crystal, system, method, remark, result
La_Zr–V_O pair at the 180° domain wall lying in the (100) plane of the polar o-phase (Pca2₁) of ZrO2, "with the tetragonal pattern reversed and the polar layers in register, charge +1, defect at (0, 0, 0) and (0.25, -0.25, -0.25) of the non-polar parent's cell, 3-fold O site, one defect per 51 Å² of wall", r²SCAN on r²SCAN+rVV10 geometries, "not checked against measurements; uncorrected for its images' field, which can attract the wall", unsigned energy difference of the defect between the two domains 0.126 eV
SiMe3(NMe2) adsorbed on amorphous SiO2 with 4.1 Si-CH3 per nm², "coverage 0.69 per nm², intact", r²SCAN+rVV10, "not checked against measurements; one small patch, and a learned potential made the glass", adsorption energy (negative if bound) -0.61 eV
lithium–yttrium neutral-atom pair in isolation, lowest electronic state found, scalar-relativistic r²SCAN, -, energy of the HOMO with the atoms 0.8 Å apart -4.01 eV; energy of the HOMO with the atoms 0.9 Å apart -3.97 eV; energy of the HOMO with the atoms 1 Å apart -3.90 eV; energy of the HOMO with the atoms 1.1 Å apart -3.85 eV; energy of the HOMO with the atoms 1.2 Å apart -3.80 eV; energy of the HOMO with the atoms 1.3 Å apart -3.77 eV
dissociation of adsorbed CH2C(O)CHCC to adsorbed CH2CCHCC and O on Sc/Si-terminated ScSi(010) (unit cell with c < a < b), -, harmonic transition-state theory on r²SCAN+rVV10//rev-vdW-DF2, the same calculation in rev-vdW-DF2 missed its lab check on barriers, "log10(k1/s⁻¹), forward step, T = 200 °C -1.4; log10(k1/s⁻¹), forward step, T = 300 °C 1.2; log10(k1/s⁻¹), forward step, T = 400 °C 3.0"
gas-phase dissociation RuCp(allyl)⁺ → RuCp + allyl⁺, -, ωB97M-V//ωB97X-D3(BJ), not checked against measurements, energy change on dissociation at 0 K 5.09 eV
CHCHCHC* dissociation to CHCHC* + CH* on Mo3Si(110)-Si, -, harmonic transition-state theory on optB88-vdW//rev-vdW-DF2, the same calculation in rev-vdW-DF2 missed its lab check on barriers, "log10(k1/s⁻¹), forward step, T = 200 °C -1.7; log10(k1/s⁻¹), forward step, T = 300 °C 0.9; log10(k1/s⁻¹), forward step, T = 400 °C 2.7; log10 of the reverse rate constant in s⁻¹ at 300 °C, per site at unit coverages 1.5"
"vacancy-compensated Sc-doped Pca2₁ HfO2, Sc on 6.25% of cation sites and vacancies on 1.56% of O sites", "(001) film at -3% biaxial strain, one quasi-random Hf30Sc2O63 cell, single domain, axis 1 the long one and 3 along the polarization as counted from fluorite", r²SCAN+rVV10, not checked against measurements, "effective piezoelectric coefficient d33,f of a clamped film along the film normal -0.83 pm/V"
non-crystalline TiO2, "reaction Ti-O + HF → Ti-F + H-O of one molecule with one Ti-O bond, lowest found in a search over such bonds", r²SCAN on r²SCAN+rVV10 geometries, the same calculation in r2SCAN+rVV10 missed its lab check on reaction energies; a learned potential made the glass; the search is unsure in glasses with a metal; the attacked bond doesn't fully break, E(product) − E(empty glass) − E(free molecule) -1.15 eV
first transition state in the aqueous cleavage of the Si-Si bond of Si(OSiH3)(SiH3)2-SiH3 (a cluster model of silicon under its native oxide) by F⁻, "3 further explicit waters, etchant at 1 mol/L, associative path; at this point: Si-F forms", ωB97M-V/SMD//B3LYP-D4, -, WBI(Si–Si_leaving) 0.95; IAO atomic charge at the Si centre 0.60 e; IAO charge on the leaving Si 0.36 e; Wiberg bond index (WBI) for the incipient Si–F bond 0.16
"GaCl3 adsorbed on Si(100)-(2×1), with one OH and one H on each dimer, and every OH on the same side of the row", "coverage 0.85 per nm², intact", RPBE-D3//r²SCAN+rVV10, "not checked against measurements; counts from the monomer, though the vapour can be largely dimers", adsorption energy (negative if bound) -1.19 eV
O vacancy in the vicinity of the a-InGa3Zn2O8/a-HfO2 interface, "4.0 Å into the amorphous InGa3Zn2O8 from interface 2, at a site bonded to 1 Ga + 3 In", HSE06 hybrid DFT, one site in one model, "total spin moment in charge state +2 0.00 μB; shortest distance between neighboring atoms across the vacancy, Ga-In, charge state +2 3.50 Å"
"amorphous mixed oxide of indium, gallium and zinc in the atomic proportions 5:1:6", "30 In atoms, defect-free, quenched sample 4", r2SCAN meta-GGA, "such values missed their lab check, which had only other elements; a learned potential made the glass", "site-averaged absolute value of C_Q for ¹¹⁵In (all In sites) 183 MHz; mean abs(C_Q) of ¹¹⁵In (3 sites, In–O CN = 4) 201 MHz; mean abs(C_Q) of ¹¹⁵In (12 sites, In–O CN = 5) 183 MHz; mean abs(C_Q) of ¹¹⁵In (15 sites, In–O CN = 6) 179 MHz"
gaseous InClI, name: chloroiodoindium, ωB97M-V//ωB97X-D3(BJ), -, weight of In-centered 5s orbitals in the relaxed anion's excess-electron orbital 38 %; weight of I-centered 5p orbitals in the relaxed anion's excess-electron orbital 32 %; weight of In-centered 5p orbitals in the relaxed anion's excess-electron orbital 14 %; weight of Cl-centered 3p orbitals in the relaxed anion's excess-electron orbital 13 %; root-mean-square (RMS) radius of the orbital occupied by the extra electron in the geometry-optimized anion 2.5 Å
3C-SiC (F-43m) with As on 1.56% of the C sites (7.6×10²⁰ cm⁻³), "periodic array of neutral dopants, at the undoped r2SCAN lattice, no spin-orbit coupling", TASK on r²SCAN geometries, the same calculation in HSE06 missed its lab check, "theoretical bandgap shift upon doping, measured between the host-like band edges -0.107 eV"
gaseous TiClI⁻, "quartet, anion of: chloroiodotitanium", ωB97M-V//ωB97X-D3(BJ), a ground state's spin is unsure, E_elec(S = 1/2) − E_elec(S = 3/2) -0.04 eV
baddeleyite-type HfO2, W in an interstitial position, r2SCAN meta-GGA, this charge state isn't settled, distance between W and its nearest neighbor O in the +4 charge state 1.87 Å
phosphorus–tantalum neutral-atom pair in isolation, "lowest electronic state found, classical scattering by the repulsive part of the potential, by centre-of-mass energy", scalar-relativistic ωB97M-V, not checked against measurements, momentum-transfer cross section at 100 eV 3.99 Å²; momentum-transfer cross section at 300 eV 2.46 Å²; momentum-transfer cross section at 1000 eV 1.28 Å²; momentum-transfer cross section at 3000 eV 0.656 Å²
substitutional N at the O site in a-InGaZnO with In:Ga:Zn = 2:1:2, "at an O site originally bonded to Ga at 1.82 Å, Ga at 1.85 Å, Zn at 1.98 Å", DD-PBE0, "a learned potential made the glass; not checked against measurements, and a related check on crystals missed; one site in one model", trap depth Ec − Et (1+/1−) 1.01 eV; trap level Et − Ev (1+/1−) 2.08 eV
gas-phase dissociation CH2=C=CH2 → CH2C≡CH + H, parent molecule: allene, CCSD(T)//ωB97X-D3(BJ), not checked against measurements, bond dissociation energy (BDE) at 0 K 3.85 eV
H interstitial in low-density amorphous InGaZnO4 (5.53 g/cm³), "29 sampled sites that can trap electrons, Fermi level at the conduction band minimum", HSE06 (relaxed in HSE06), a learned potential made the glass, share of sites most stable in charge state +1 97 %; share of sites most stable in charge state -1 3 %
aqueous cleavage of the Si-O bond of Si(OH)-O at a bridgehead of the cage Si(OSiH2O)3SiH (a cluster model of SiO2) by HF, "3 further explicit waters, etchant at 1 mol/L, associative path", PBE0-D3(BJ)/SMD//B3LYP-D4, this method missed its lab check, "ΔGRC relative to isolated reactants (T = 25 °C) 23.7 kJ/mol; first transition-state free energy with respect to infinitely separated reactants (silicon–fluorine bond formation and hydrogen transfer, 25 °C) 61.9 kJ/mol; Gibbs free energy of the intermediate (adduct) relative to the separated reactants at 25 °C 50.7 kJ/mol; Gibbs free energy of the product complex relative to the separated reactants at 25 °C -1.3 kJ/mol"
"stack of MoS2, WS2 and WS2 (bottom to top) in AbA BcB AbA stacking", "sites lettered from the bottom, anions in capitals, strained to a common lattice", rev-vdW-DF2, not checked against measurements, lattice parameter a 3.168 Å; per-interface interlayer cohesive energy 22.43 meV/Å^2; electrostatic potential step Δφ across the slab (vacuum above minus below) 35.6 mV; 2D electric polarization along the upward surface normal 0.315 pC/m
interstitial N inside the layer in free-standing monolayer WSi2N4, -, rev-vdW-DF2, the same atoms are lower as another defect; an unsure charge correction; such values missed their lab check, trap level Et − Ev (1−/2−) 2.62 eV; trap depth Ec − Et (1−/2−) -0.55 eV; ε(-1/-2) vs. vacuum -2.72 eV
Si-O bond breaking by OH⁻(aq) in SiO2 modeled as a Si(OH)3-OSi(OH)3 cluster, "3 further explicit waters, etchant at 1 mol/L, associative path", ωB97M-V/C-PCM//B3LYP-D4, this method missed its lab check; the change with temperature is unreliable, base-10 logarithm of the per-bond Eyring rate in s⁻¹ at 80 °C and an etchant concentration of 1 mol L⁻¹ 5.9